Calculated properties

formula & space group & functional & result \\
\hline
Mg3Rh2AuIn3 & P-62m & r²SCAN & imaginary part of the interband dielectric function at 3 eV 17; imaginary part of the interband dielectric function at 5 eV 7.2 \\
Lu5In3O & I4/mcm, tetragonal & r²SCAN & imaginary part of the interband dielectric function at 0.5 eV 26; imaginary part of the interband dielectric function at 0.75 eV 39; imaginary part of the interband dielectric function at 1 eV 43; imaginary part of the interband dielectric function at 1.25 eV 44; imaginary part of the interband dielectric function at 1.5 eV 28; imaginary part of the interband dielectric function at 2 eV 17 \\
γ-brass Ir2Zn11 & - & r²SCAN & imaginary part of the interband dielectric function at 3 eV 19; imaginary part of the interband dielectric function at 5 eV 10 \\
Y5RuPd4 & P4/mmm & r²SCAN & imaginary part of the interband dielectric function at 0.5 eV 51; imaginary part of the interband dielectric function at 0.75 eV 26; imaginary part of the interband dielectric function at 1 eV 26; imaginary part of the interband dielectric function at 1.25 eV 24; imaginary part of the interband dielectric function at 1.5 eV 17; imaginary part of the interband dielectric function at 2 eV 9.9 \\
Ba2Pt5Au5 & Pmmm, orthorhombic & r²SCAN & imaginary part of the interband dielectric function at 0.5 eV 21; imaginary part of the interband dielectric function at 0.75 eV 15; imaginary part of the interband dielectric function at 1 eV 17; imaginary part of the interband dielectric function at 1.25 eV 27; imaginary part of the interband dielectric function at 1.5 eV 28; imaginary part of the interband dielectric function at 2 eV 22 \\
LaPd2Ga2 & P4/nmm, tetragonal & r²SCAN & imaginary part of the interband dielectric function at 3 eV 6.8; imaginary part of the interband dielectric function at 5 eV 6.3 \\
CaAg3 & P6_3/mmc, hexagonal & r²SCAN & imaginary part of the interband dielectric function at 3 eV 1.3; imaginary part of the interband dielectric function at 5 eV 5.2 \\
TiTa2Nb2B6 & Cmmm & r²SCAN & imaginary part of the interband dielectric function at 3 eV 15; imaginary part of the interband dielectric function at 5 eV 12 \\